Formula, Symmetry, Case, Method, ΔE_sub [eV]
Pd4Y3, R-3, "point defect Ag(Pd) (site 2 of 3), 1-in-16 replacement", DFT (PBEsol), 1.02